amorphous mixed oxide of indium, gallium and zinc in the atomic proportions 1:4:1, O atom (bonded to 1 In, 2 Ga and 1 Zn; 3.45 Å from the defect) at interstitial H (charge +1; as a hydroxyl; nearest metals Ga at 2.4 Å, In at 2.7 Å, Ga at 3.0 Å, Zn at 3.1 Å and Ga at 3.4 Å); HSE06 on r2SCAN geometries (remark: such values missed their lab check; a learned potential made the glass; the sign means little, as η is near 1); C_Q(¹⁷O) -2.05 MHz
wurtzite gallium nitride (P6<sub>3</sub>mc), Ca-vacancy pair (Ca<sub>Ga</sub>–Va<sub>Ga</sub>), total magnetization (μB): 0 for q = 0, 1 for q = -1; HISS; total mass-weighted distortion ΔQ (0/-1) 2.21 amu^½ Å; largest atomic displacement between the 0 and -1 charge states 0.13 Å
CHC* → CH* + C* step on the mixed Mo/Si-terminated (110) surface of tetragonal MoSi<sub>2</sub>; rev-vdW-DF2; stretched C–C distance of the dissociating bond in the transition state 1.96 Å; abs(ν<sub>imag</sub>) at the TS, rigid slab 389 cm-1; net Bader charge of the adsorbate at the transition state -2.87 e; zero-point vibrational energy correction to the forward reaction barrier -0.04 eV
bare α-Al2O3(0001), reaction AlCl3* + PEt3(g) → AlCl3(PEt3)* at a top Al atom (originally bonded to 3 O), 1.37 nm² cell; HSE06-D3(BJ)//r2SCAN+rVV10 (remark: not checked against measurements; a state may be metastable); reaction energy of the ligand's uptake 0.69 eV
rearranged hydroxyl-terminated (OH) hexagonal La<sub>2</sub>O<sub>3</sub>(0001) slab after HCl adsorption at 5.0 molecules nm⁻², surface unit cell of 1.20 nm²; r2SCAN+rVV10 (remark: a rebuilt layer, which a real surface needn't reach); back bonds broken per computational cell 20
monoclinic arsenic triselenide (P2<sub>1</sub>/c), Rh substitutional on As (Rh<sub>As</sub>), 4e Wyckoff site, 3 Se neighbours, mean distance 2.42 Å; HSE06 hybrid DFT; Rh–Se nearest-neighbour bond length for charge -2 2.38 Å; displacement of Rh from the lattice site in charge state -2 0.13 Å; Rh–As nearest-neighbour bond length for charge -4 2.36 Å; displacement of Rh from the lattice site in charge state -4 1.32 Å
amorphous In-Ga-Zn oxide (In:Ga:Zn = 1:3:2), O atom (bonded to 2 Ga and 2 Zn; to 2 Ga and 1 Zn without the defect; 3.80 Å from the defect) at an O vacancy (charge +2; the missing O was bonded to 2 In, 1 Ga and 1 Zn; nearest metals Zn at 2.2 Å, In at 2.3 Å, In at 2.3 Å, Ga at 2.9 Å and Ga at 3.2 Å); LAK on r2SCAN geometries (remark: such values missed their lab check; a learned potential made the glass); C_Q(¹⁷O) 1.58 MHz
amorphous Ga-Zn-O with Ga:Zn = 5:1, Ga atom (bonded to 4 O; 2.73 Å from the defect) at interstitial H (charge +1; as a hydroxyl; nearest metals Ga at 2.3 Å, Zn at 2.3 Å, Ga at 2.7 Å, Ga at 3.0 Å and Ga at 3.6 Å); HSE06 on r2SCAN geometries (remark: such values missed their lab check; a learned potential made the glass); ⁷¹Ga C_Q 11.1 MHz
tantalum (Ta) (P4<sub>2</sub>/mnm), interstitial S (S<sub>i</sub>), at 1 bar S<sub>2</sub>, assuming no compound formation; RPBE on rescaled r2SCAN geometries (remark: not checked against measurements; beyond the dilute limit, so only a formal value); log₁₀ c<sub>eq</sub> (dissolved S atoms per host atom, T = 100 °C) 3.9; log₁₀ c<sub>eq</sub> (dissolved S atoms per host atom, T = 400 °C) -0.4
monoclinic zirconia (P2<sub>1</sub>/c), Ge-Ge pair (Ge<sub>Zr</sub>–Ge<sub>Zr</sub>), charge +1, spin 1/2, about Ci symmetry, nucleus: Zr with 7 O at 2.01 to 2.31 Å, 2.26 Å from the atom with the most spin, mean of 2 alike; HSE06 hybrid DFT (remark: the isotropic part lacks core polarization); axial hyperfine parameter b of ⁹¹Zr (defined by A∥ = a + 2b) -0.93 MHz
P21/c Hf<sub>0.5</sub>Zr<sub>0.5</sub>O<sub>2</sub> with 6.25% of the cations replaced by Ba and 12.5% by Nb, zero stress, one Hf<sub>13</sub>Zr<sub>13</sub>Nb<sub>4</sub>Ba<sub>2</sub>O<sub>64</sub> special quasirandom structure (SQS); r2SCAN+rVV10 (remark: not checked against measurements; the monoclinic phase is strongly distorted); energy difference from the polar Pca2_1 phase, E − E(Pca2_1) -41.7 meV per formula unit
dimerized Si(100)-(2×1) with one terminal Si-H bond per dimer atom, etch step (*Si)SiI3 → *SiI + SiI2(g) (SiI2 leaving; once the site has reacted with 2 HI), 1.18 nm² supercell; transition-state theory on RPBE//r2SCAN+rVV10 (remark: r2SCAN+rVV10 missed its lab check on barriers); log (base 10) of the elementary rate constant for barrier crossing, in 1/s, at a temperature of 25 °C -5.8; log (base 10) of the elementary rate constant for barrier crossing, in 1/s, at a temperature of 250 °C 2.4; log (base 10) of the elementary rate constant for barrier crossing, in 1/s, at a temperature of 600 °C 6.7
otherwise H-passivated Ge(001)-2×1 surface, reaction CH3* + H* → CH4(g) (recombinative desorption) at neighbouring atoms of two dimers in one row (Ge-CH3 and Ge-H), surface cell area 2.56 nm²; transition-state theory on HSE06-D3(BJ)//r2SCAN+rVV10 with a ωB97M-V cluster correction (remark: r2SCAN+rVV10 missed its lab check on barriers); log10 of k in 1/s for the activated step at a temperature of 300 °C -12.0; log10 of k in 1/s for the activated step at a temperature of 400 °C -8.2; log10 of k in 1/s for the activated step at a temperature of 500 °C -5.5
a Ge vacancy near the interface of HfO2 on Ge(001), 1.8 Å into the Ge from interface 1, the upper (001) face of Ge against HfO2, at a site bonded to 4 Ge; HSE06 hybrid DFT (remark: one site in one model; one charge is only metastable; the defect moves or rebonds away from this site; includes a wider rearrangement of the stack; not converged with the cell's size; this method missed its lab check); +2/+1 trap level above the germanium valence band edge 1.09 eV; (+2/+1) charge transition level below the CBM of Ge -0.43 eV; ε(+2/+1) − E<sub>VBM</sub>, a-HfO<sub>2</sub> 2.96 eV; separation between the amorphous HfO<sub>2</sub> conduction-band edge and the +2/+1 trap level, E<sub>C</sub> − E<sub>t</sub> 2.60 eV; +2/-2 trap level above the germanium valence band edge 0.88 eV; (+2/-2) charge transition level below the CBM of Ge -0.21 eV
bare W(110), one impact of a neutral 50 eV Ar atom, incident at 55° from the normal, on a line that passes 1.28 Å from W at the top and 1.59 Å from W at the top, slab at 0 K, depths below the host's highest atom, negative above it; r2SCAN molecular dynamics (remark: one trajectory, not a mean); potential energy change at 0.8 fs -0.03 eV; potential energy change at 5 fs -0.03 eV; potential energy change at 9.2 fs -0.01 eV; potential energy change at 13.4 fs 0.09 eV; potential energy change at 17.6 fs 0.40 eV; potential energy change at 21.8 fs 0.98 eV
O vacancy near the a-HfO<sub>2</sub>/monolayer-WS<sub>2</sub> interface, within amorphous HfO<sub>2</sub> at 5.1 Å from interface 2, bonded neighbors of site: 3 Hf, E<sub>F</sub> − E<sub>V</sub>(monolayer WS<sub>2</sub>) = 0, vs. molecular O<sub>2</sub>; r2SCAN+rVV10 (remark: one site in one model; not checked against measurements); formation energy of the +1 charge state 4.97 eV; formation energy of the 0 charge state 7.05 eV
gas-phase abstraction Si(CH3)3(N(CH3)2) + NH2 → Si(CH2)(CH3)2(N(CH3)2) + NH3; CCSD(T)//ωB97X-D3(BJ); ΔH<sub>rxn</sub> at 298 K -25.5 kJ mol⁻¹
zinc oxide (ZnO) (P6<sub>3</sub>mc), wurtzite, [2-1-10] tension at a fixed hydrostatic pressure of 4 GPa, other stress components relaxed, stress and strain relative to the hydrostatic state; r2SCAN meta-GGA; relative change in volume ΔV/V<sub>0</sub> under 15% tensile strain -1.6 %; relative change in volume ΔV/V<sub>0</sub> under 15.4% tensile strain -1.9 %; relative change in volume ΔV/V<sub>0</sub> under 15.8% tensile strain -2.1 %; relative change in volume ΔV/V<sub>0</sub> under 17.5% tensile strain -3.6 %
amorphous In-Ga-Zn oxide (In:Ga:Zn = 1:1:4), O atom (bonded to 2 Ga and 1 Zn; 3.13 Å from the defect) at interstitial H (charge -1; as a hydroxyl; nearest metals Zn at 2.4 Å, Ga at 2.6 Å, Zn at 2.6 Å, Ga at 2.7 Å and Zn at 2.8 Å); r2SCAN meta-GGA (remark: not checked against measurements; a learned potential made the glass; the structure isn't a minimum in HSE06; it may ionize in a larger cell; metals trap two of the electrons, and in HSE06 such forms are almost never as stable as charge +1; includes a lasting rearrangement of the glass; without the cell's charged background, about 0.2 eV higher per unit of positive charge; with the core hole its sign may differ); initial-state chemical shift of the O 1s binding energy from its mean in the defect-free film 0.37 eV; ΔE<sub>B</sub>(O 1s, initial state) with respect to the same site in the defect-free cell -0.04 eV
oxidative addition reaction MoI<sub>4</sub> + CH<sub>3</sub>OH → MoH(CH<sub>3</sub>O)I<sub>4</sub> in the gas phase; r2SCAN-D4//ωB97X-D3(BJ) (remark: the same calculation in ωB97M-V missed its lab check on activation energies; spin-contaminated); Δ‡H at 298 K (singlet PES, referenced to separated reactants) 153.2 kJ mol⁻¹
pristine (001) facet of C54-type TiSi<sub>2</sub>, C atom (in C3H9Si; bonded to 3 H and Si; one of 2 alike) of reacted SiMe3F (split into C3H9Si (on Si and Ti) and F (on Ti)), 0.64 nm⁻² coverage; r2SCAN+rVV10 (remark: the thin slab distorts; the surface is metastable, as it has a lower form; other products may be lower); r(C-H) 1.09 Å; r(C-Si) 1.88 Å; vertical position with respect to the top non-H surface atom prior to adsorption 3.4 Å
homogeneous gas reaction Nb(CH<sub>3</sub>)<sub>3</sub>Cl<sub>2</sub> + H → Nb(CH<sub>2</sub>)(CH<sub>3</sub>)<sub>2</sub>Cl<sub>2</sub> + H<sub>2</sub> (abstraction by H); r2SCAN-D4//ωB97X-D3(BJ) (remark: the same calculation in ωB97M-V missed its lab check on activation energies); activation enthalpy at 298 K relative to the separated reactants on the doublet surface -6.9 kJ mol⁻¹
rutile titanium dioxide, As substitutional on O (As<sub>O</sub>), under the most favourable growth conditions for the dopant, Δμ_As = 0 eV and Δμ_O = -3.71 eV relative to the elemental phases; r2SCAN with HSE06 band edges (remark: an unsure finite-size correction; not checked against measurements); E<sub>f</sub>(q = +7, E<sub>F</sub> = E<sub>VBM</sub>) -13.80 eV
Mg diffusion along the coincidence-site-lattice interface between Ru(0001) and Ti-terminated TiN(111), 16:13 supercell match, relative rotation 13.9°, with the strain (0.3% and 0.3%) applied to TiN; r2SCAN meta-GGA (remark: this method missed its lab check; an idealized interface); energy barrier for migration along [2-1-10] of the pair formed by Mg on a Ru site and a Ru vacancy 2.32 eV; energy barrier for migration along [01-10] of the pair formed by Mg on a Ru site and a Ru vacancy 2.32 eV
amorphous InGaZnO4 (cooled at 3 K/ps), O atom (bonded to 4 In and 1 Zn; 2.88 Å from the defect) at an O vacancy with one H 2.3 Å away (charge -1; as H on metal; the missing O was bonded to 2 In and 1 Ga; the metals nearest to the vacant site are Ga at 1.4 Å, In at 1.8 Å, In at 2.2 Å, Ga at 3.3 Å and Zn at 3.5 Å); HSE06 on r2SCAN geometries (remark: such values missed their lab check; a learned potential made the glass; metals trap two of the electrons, and in HSE06 such forms are almost never as stable as charge +1); C_Q(¹⁷O) 2.64 MHz
Si<sub>3</sub>Ge:Mg (P-4m2, [Mg] = 7.5×10²⁰ cm⁻³, 2.08% of Si sites), long-range-ordered alloy, q = 0 dopant with periodic images, nearest neighbors 2 Si and 2 Ge, r2SCAN lattice of the undoped host, site point group mm2, no SOC; HSE06 on r2SCAN geometries (remark: not checked against measurements; its carriers are neither clearly free nor bound; the valence band edge is ill-defined); calculated mean position of the lowest impurity band in the minority spin channel within the gap above E<sub>VBM</sub> 0.10 eV; calculated lower band edge of the lowest impurity band in the minority-spin channel inside the gap, above the valence-band top 0.04 eV; calculated top of the lowest minority-spin impurity band in the gap above the valence band edge 0.40 eV; electron filling of the lowest-energy minority-spin impurity band in the bandgap 64 %; Mg site-projected fraction of the lowest minority-channel impurity band in the gap 5 %; neighbor-atom character around Mg of the lowest in-gap impurity band in the minority-spin channel 35 %
amorphous SiO2 with 4.1 OH per nm², loss peak (mostly the symmetric C-H stretch of CH3 bonded to N) in the infrared difference spectrum (after less before, reacting groups only, field normal to the surface, 20 cm-1 line width) of the step O-H* + (O)2Hf(NEtMe)2* → (O)3Hf(NEtMe)* + HNEtMe (earlier: Hf(NEtMe)4 binds at O-H and loses NEtMe as HNEtMe, then the grafted group loses NEtMe as HNEtMe to another O-H), 1.5 nm² cell; r2SCAN+rVV10 (remark: not checked against measurements; one small patch, and a learned potential made the glass; the product may have lower forms); magnitude of the negative IR difference peak per cell, as the intensity of one line of equal height 120 km/mol
bare GaAs(110), surface As atom (bonded to H and 3 Ga; 0.4 Å below the adsorbate-free surface's top heavy atom) beside the adsorbed product of the step H2 → H* + H* (H2 dissociates at a bond to H), coverage 0.74 per nm²; r2SCAN ΔSCF on r2SCAN+rVV10 geometries (remark: its lab check passed, but had no case like this; the product may have lower forms); ΔBE(As 3d5/2) vs. the substrate peak 0.69 eV; initial-state contribution to the As 3d5/2 core-level shift relative to the substrate peak 0.27 eV; final-state contribution to the As 3d5/2 core-level shift relative to the substrate peak 0.42 eV
adsorbed W monomer on a pseudomorphic Cu double layer on Rh(111); DFT (PBEsol) (remark: the same calculation in r2SCAN+rVV10 missed its lab check on metal adatoms; a lower site may have been missed; the adatom is metastable, as it's lower once it enters or rearranges the surface; it's partly embedded in the top layer; functionals disagree on its spin; the added element's arrangement is assumed); adsorption energy relative to the free atom (negative = bound) -4.185 eV
amorphous In-Ga-Zn oxide (In:Ga:Zn = 3:1:2), O atom (bonded to 2 In and 1 Ga; 2.68 Å from the defect) at an O vacancy with one H 2.0 Å away (charge -1; as H on metal; the missing O was bonded to 3 In; the metals nearest to the vacant site are In at 1.7 Å, In at 1.7 Å, In at 2.2 Å, Ga at 3.6 Å and Ga at 3.6 Å); r2SCAN meta-GGA (remark: such values missed their lab check; a learned potential made the glass; metals trap two of the electrons, and in HSE06 such forms are almost never as stable as charge +1); C_Q(¹⁷O) 4.35 MHz; quadrupolar asymmetry parameter η<sub>Q</sub> 0.81
amorphous mixed oxide of indium, gallium and zinc in the atomic proportions 2:1:1, O atom (neighbours Ga at 1.90 Å (which has 3 O), Zn at 1.91 Å (4 O), In at 2.12 Å (5 O); 2.48 Å from the defect) at an O vacancy holding one H (charge -1; as H on metal; the missing O was bonded to 1 In, 1 Ga and 1 Zn; nearest metals Ga at 1.5 Å, In at 1.8 Å, Zn at 2.1 Å, In at 3.6 Å and In at 3.6 Å); LAK ΔSCF on r2SCAN geometries (remark: not checked against measurements; a learned potential made the glass; it may ionize in a larger cell; metals trap two of the electrons, and in HSE06 such forms are almost never as stable as charge +1; without the cell's charged background, about 0.2 eV higher per unit of positive charge); O 1s core-level binding energy shift relative to the O average in the defect-free film -0.69 eV
a shorted capacitor of wurtzite Al0.86B0.14N (0001) between Ta(111) electrodes, 8 cation planes thick, ordered alloy with zigzag chains of the rarer cation, bcc Ta strained to fit the film, single domain, at the interface that the polarization points away from; r2SCAN+rVV10 (remark: not checked against measurements; an electrode reconstructed; an interface reacted); areal density of Al(film)–Ta(electrode) contacts 23.3 per nm²; shortest Al(film)–Ta(electrode) distance 2.83 Å; mean separation of film Al and electrode Ta atoms in contact across the interface 3.10 Å